[DFT (PBEsol)] SiGe (P3m1): atomic volume = 21.4 Å³ per atom
[r2SCAN meta-GGA] InBPSb (R3m, #160), at 3 GPa: atomic volume = 21.1 Å³ per atom
[PBE+D3(BJ)] AgPbAlAs2 (Pmmm, #47): atomic volume = 27.1 Å³ per atom
[r2SCAN meta-GGA] GeSi3 (R3m, #160): atomic volume = 20.7 Å³ per atom